Calculated properties

Formula & System & Theory & Remark & Result \\
\hline
clean (0001) surface of cobalt & reaction MoCl5 → MoCl4* + Cl* at a full inhibitor layer of butylphosphonic acid (bound by BuPO3H2 → PC4H10O3* + ½ H2; 5.4 per nm²), simulation cell cross-section 1.47 nm² & rev-vdW-DF2//r2SCAN+rVV10 & not checked against measurements; a surface atom is drawn up, over an unknown barrier; from a constrained structure, not a true saddle; the adsorbed precursor is ionized, so this holds only at about one per cell; the true top may be higher & activation barrier (from the adsorbed state) 4.53 eV \\
clean (110) surface of tungsten & reaction MoCl5 → MoCl4* + Cl* at a full inhibitor layer of octylphosphonic acid (bound by OctPO3H2 → PC8H18O3* + ½ H2; 5.4 per nm²), simulation cell cross-section 1.48 nm² & r2SCAN+rVV10 & not checked against measurements; an inhibitor lifts off the surface, over an unknown barrier; from a constrained structure, not a true saddle; includes a rearrangement of the surface; the adsorbed precursor is ionized, so this holds only at about one per cell; the inhibitors move aside, over an unknown barrier; the top may be a constrained point on the way into the layer & activation barrier (from the adsorbed state) 2.19 eV \\
bare Ru(0001) & reaction C2F3O2* + H2 → CF3COOH + H* at a full inhibitor layer of CF3COOH (bound by CF3COOH → C2O2F3* + ½ H2; 6.3 per nm²), 1.57 nm² cell & optB88-vdW//r2SCAN+rVV10 & r2SCAN+rVV10 missed its lab check on layers' densities and losses & activation barrier (from the adsorbed state) 0.91 eV; transition-state energy (relative to the separated reactants) 0.50 eV; reaction energy (from the separated reactants to the adsorbed products) -0.08 eV; reaction energy (from the separated reactants to the separated products) 0.22 eV; desorption energy of the gaseous product 0.30 eV \\
bare Cu(111) & reaction Mo(C6H6)2 → Mo(C6H6)* + C6H6*, 0.88 nm² cell & optB88-vdW//r2SCAN+rVV10 & r2SCAN+rVV10 missed its lab check on barriers; a lower path may exist; crowded by its periodic images & activation barrier (from the adsorbed state) 1.86 eV \\
bare TiN(100) & reaction Mo(CO)6 → Mo(CO)5* + CO* at a full inhibitor layer of thiophene (bound by thiophene → C4H3S* + ½ H2; 3.9 per nm²), 1.78 nm² cell & optB88-vdW//r2SCAN+rVV10 & not checked against measurements; from a constrained structure, not a true saddle; its electronic state is in doubt; the inhibitors move aside, over an unknown barrier & activation barrier (from the adsorbed state) 2.73 eV \\
amorphous MoO₃ with 4.1 OH/nm² (model of the native oxide on Mo) & reaction C2H3O2* + H2 → AcOH + H* at a full inhibitor layer of acetic acid (bound by AcOH + OH* → C2H3O2* + H2O; 4.1 per nm²), simulation cell cross-section 1.46 nm² & HSE06-D3(BJ)//r2SCAN+rVV10 & r2SCAN+rVV10 missed its lab check on layers' densities and losses; from a constrained structure, not a true saddle; one patch of a glass that a learned potential made; the reference surface relaxed to a lower form & activation barrier (from the adsorbed state) 0.97 eV; transition-state energy (relative to the separated reactants) 0.89 eV \\
methylated amorphous SiO2 (a model of SiOCH), with 2.8 Si-CH3 and 1.4 OH per nm² & reaction O-H* + Si(NCO)4 → O-Si(NCO)3* + HNCO, 1.45 nm² cell & rev-vdW-DF2//r2SCAN+rVV10 & r2SCAN+rVV10 missed its lab check on barriers; one patch of a glass that a learned potential made; the slab may have a lower form & activation barrier (from the adsorbed state) 1.30 eV; transition-state energy (relative to the separated reactants) 0.60 eV \\
hydroxylated monoclinic ZrO2(-111), with 4.5 bridging OH per nm², carrying the product of O-H* + Mo(NtBu)2(NMe2)2 → O-Mo(NtBu)2(NMe2)* + HNMe2 & reaction Mo(NtBu)2(NMe2)* + H2 → MoH(NtBu)(NHtBu)(NMe2)*, simulation cell cross-section 1.33 nm² & r2SCAN+rVV10 & not checked against measurements & activation barrier (from the adsorbed state) 1.70 eV; transition-state energy (relative to the separated reactants) 1.61 eV; reaction energy (from the separated reactants to the adsorbed products) 0.17 eV \\
bare (100) face of TiC & reaction Ru(tmm)(CO)3 → C7H5O3Ru* + H* (by C-H scission; Ru(tmm)(CO)3 = tricarbonyl(trimethylenemethane)ruthenium), simulation cell cross-section 1.21 nm² & optB88-vdW//r2SCAN+rVV10 & r2SCAN+rVV10 missed its lab check on barriers; a lower, reacted state exists & activation barrier (from the adsorbed state) 1.67 eV \\
β-Si3N4(0001) with 6.0 OH and 6.0 NH per nm², carrying the product of O-H* + Mo(MeCp)(CO)2(NO) → O-Mo(CO)2(NO)* + MeCpH & reaction Mo(CO)2(NO)* + H2 → MoH(CO)2(NO)* + H* (with that H on an atom that held the fragment), 1.50 nm² cell & HSE06-D3(BJ)//r2SCAN+rVV10 & not checked against measurements; the precursor's own reaction is doubtful; the slab has a lower form & activation barrier (from the adsorbed state) 1.20 eV; transition-state energy (relative to the separated reactants) 0.93 eV; reaction energy (from the separated reactants to the adsorbed products) 0.61 eV \\
Ge(100)-(2×1), with one H on each dimer atom & reaction Ge-H* + HfCl4 → Ge-HfCl3* + HCl, 1.28 nm² cell & rev-vdW-DF2//r2SCAN+rVV10 & r2SCAN+rVV10 missed its lab check on barriers & activation barrier (from the adsorbed state) 1.40 eV; transition-state energy (relative to the separated reactants) 0.94 eV \\
amorphous Ta2O5 with 4.7 OH per nm², carrying the product of O-H* + Mo(NMe2)4 → O-Mo(NMe2)3* + HNMe2 (with further changes of bonds) & reaction Mo(NMe2)2(NMe2·H)* + H2 → MoH(NMe2)(NMe2·H)* + HNMe2, simulation cell cross-section 1.27 nm² & optB88-vdW//r2SCAN+rVV10 & not checked against measurements; one patch of a glass that a learned potential made; the precursor's own reaction is doubtful; the slab has a lower form & activation barrier (from the adsorbed state) 1.05 eV; transition-state energy (relative to the separated reactants) 0.87 eV; reaction energy (from the separated reactants to the adsorbed products) 0.00 eV; reaction energy (from the separated reactants to the separated products) 0.85 eV; desorption energy of the gaseous product 0.84 eV \\
Cl/Si₀.₅Ge₀.₅(100)-(2×1) (two Cl per dimer, one on each atom) & reaction Cl* + SiH3Cl → H* + SiH2Cl2, simulation cell cross-section 1.22 nm² & optB88-vdW//r2SCAN+rVV10 & r2SCAN+rVV10 missed its lab check on barriers; one random arrangement of the alloy & activation barrier (from the adsorbed state) 1.37 eV; transition-state energy (relative to the separated reactants) 1.10 eV \\
a-Al₂O₃ (7.2 OH/nm²) & reaction C6H15Si* + H2 → C6H16Si + H* at a full inhibitor layer of butyl(dimethylamino)dimethylsilane (bound by SiMe2(nBu)(NMe2) + H* → SiC6H15* + C2H7N; 2.7 per nm²), simulation cell cross-section 1.11 nm² & ωB97M-V//r2SCAN+rVV10 & r2SCAN+rVV10 missed its lab check on layers' densities and losses; one patch of a glass that a learned potential made; the slab has a lower form & activation barrier (from the adsorbed state) 2.48 eV; transition-state energy (relative to the separated reactants) 2.34 eV; reaction energy (from the separated reactants to the adsorbed products) 1.02 eV; reaction energy (from the separated reactants to the separated products) 1.79 eV; desorption energy of the gaseous product 0.77 eV \\
Cu2O(100) with 5.6 bridging OH per nm² (a model of copper's native oxide), carrying the product of O-H* + WF6 → O-WF5* + HF & reaction WF5* + H2 → WHF4* + HF, 1.43 nm² cell & r2SCAN+rVV10 & not checked against measurements; the path was followed in a higher electronic state & activation barrier (from the adsorbed state) 1.56 eV; transition-state energy (relative to the separated reactants) 1.46 eV; reaction energy (from the separated reactants to the adsorbed products) 1.13 eV; desorption energy of the gaseous product 0.54 eV \\
disordered RuO₂ layer on Ru(0001), with 3.8 OH per nm² (a model of ruthenium's native oxide) & reaction RuCpEt(CO)2 → Ru(C5H5)Et(CO)* + CO* (RuCpEt(CO)2 = dicarbonyl(cyclopentadienyl)(ethyl)ruthenium), simulation cell cross-section 1.57 nm² & optB88-vdW//r2SCAN+rVV10 & r2SCAN+rVV10 missed its lab check on barriers; its electronic state is in doubt; one patch of a glass that a learned potential made & activation barrier (from the adsorbed state) 1.28 eV; transition-state energy (relative to the separated reactants) 0.19 eV \\
aminated monoclinic HfO2(001), with 3.8 bridging NH2 and 3.8 bridging OH per nm² & reaction Hf(NMe2)4 → HfC8H24N4(H)* (in which the surface's O-H bond parts, with what it took from the surface in brackets; Hf(NMe2)4 = tetrakis(dimethylamido)hafnium), 1.06 nm² cell & rev-vdW-DF2//r2SCAN+rVV10 & r2SCAN+rVV10 missed its lab check on barriers; crowded by its periodic images; the slab has a lower form & activation barrier (from the adsorbed state) 0.23 eV; transition-state energy (relative to the separated reactants) -0.73 eV \\
AlN(0001), with NH2 on three in four of the top Al atoms and NH3 on the rest, carrying the product of RuCpEt(CO)2 → Ru(C5H5)Et(CO)* + CO & reaction Ru(C5H5)Et(CO)* + H2 → Ru(C5H5)Et(CO)(H2) (which leaves the surface, with the co-reactant's H-H bond parted), simulation cell cross-section 1.00 nm² & ωB97M-V//r2SCAN+rVV10 & not checked against measurements; the polar slab has an unscreened field; the precursor's own reaction is doubtful & activation barrier (from the adsorbed state) 0.70 eV; transition-state energy (relative to the separated reactants) 0.60 eV; reaction energy (from the separated reactants to the adsorbed products) -0.38 eV; reaction energy (from the separated reactants to the separated products) 0.21 eV; desorption energy of the gaseous product 0.59 eV \\
clean (110) surface of molybdenum & reaction CH3O3S* + H2 → MeSO3H + H* at a full inhibitor layer of methanesulfonic acid (bound by MeSO3H → CH3SO3* + ½ H2; 5.9 per nm²), simulation cell cross-section 1.54 nm² & RPBE//r2SCAN+rVV10 & r2SCAN+rVV10 missed its lab check on layers' densities and losses; a higher saddle may lie on the way; an unconfirmed saddle & activation barrier (from the adsorbed state) 1.00 eV; transition-state energy (relative to the separated reactants) 1.18 eV; largest barrier from a minimum on the path itself 1.18 eV \\
bare Ir(111) & reaction C4H9S* → C4H8 + SH* at a full inhibitor layer of butanethiol (bound by BuSH → C4H9S* + ½ H2; 5.7 per nm²), 1.59 nm² cell & r2SCAN+rVV10 & this method missed its lab check on layers' densities and losses; a structure isn't fully relaxed & activation barrier 1.59 eV \\
wurtzite-type CoO(0001) surface with a bridging OH coverage of 5.7 nm⁻² (model of the native oxide of Co) & reaction O-H* + Ru(PhEt)(Et-chd) → O-Ru(PhEt)(Et-chd·H)* (Ru(PhEt)(Et-chd) = (1-ethyl-1,4-cyclohexadiene)(ethylbenzene)ruthenium), simulation cell cross-section 1.40 nm² & optB88-vdW//r2SCAN+rVV10 & r2SCAN+rVV10 missed its lab check on barriers; a lower path may exist; crowded by its periodic images; this method nearly closes the oxide's gap & activation barrier (from the adsorbed state) 1.17 eV; transition-state energy (relative to the separated reactants) 0.01 eV \\
silicon (100)-(2×1) surface in which every dimer carries one NH₂ group and one hydrogen atom (NH₂ always on the same side of the row) & reaction N-H* + Ru(EtCp)2 → N-Ru(EtCp)* + EtCpH (Ru(EtCp)2 = bis(ethylcyclopentadienyl)ruthenium) at a full inhibitor layer of butanethiol (bound by BuSH + NH2* → C4H9S* + NH3; 3.4 per nm²), less one molecule per cell,, simulation cell cross-section 1.18 nm² & optB88-vdW//r2SCAN+rVV10 & not checked against measurements; crowded by its periodic images & activation barrier (from the adsorbed state) 3.29 eV \\
bare NiAl(110) & reaction BuSH → SH* + C4H9* (BuSH = butanethiol), 0.92 nm² cell & r2SCAN+rVV10 & this method missed its lab check on barriers & activation barrier (from the adsorbed state) 0.97 eV; transition-state energy (relative to the separated reactants) 0.00 eV \\
bare C54-TiSi2(001) & reaction Ru(EtCp)(dmpd) → Ru(EtCp)* + dmpd* (Ru(EtCp)(dmpd) = (2,4-dimethylpentadienyl)(ethylcyclopentadienyl)ruthenium), 1.57 nm² cell & RPBE//r2SCAN+rVV10 & r2SCAN+rVV10 missed its lab check on barriers; a higher saddle may lie on the way; the adsorbed molecule has a nearly broken bond; the saddle may be that of another motion; the slab has a lower form & activation barrier (from the adsorbed state) 0.38 eV \\
a-WO₃ surface (4.1 OH nm⁻²) representing the native oxide of tungsten & reaction Mo(NMe2)4 → Mo(NMe2)3* + NMe2* (Mo(NMe2)4 = tetrakis(dimethylamido)molybdenum), simulation cell cross-section 1.46 nm² & r2SCAN+rVV10 & this method missed its lab check on barriers; from a constrained structure, not a true saddle; its electronic state is in doubt; one patch of a glass that a learned potential made & activation barrier (from the adsorbed state) 0.54 eV; transition-state energy (relative to the separated reactants) -1.52 eV \\
bare Pt(111) & reaction C4H9S* → C4H8 + SH* at a full inhibitor layer of butanethiol (bound by BuSH → C4H9S* + ½ H2; 5.4 per nm²), 1.67 nm² cell & RPBE//r2SCAN+rVV10 & r2SCAN+rVV10 missed its lab check on layers' densities and losses; a higher saddle may lie on the way; the reference surface relaxed to a lower form & activation barrier 1.69 eV \\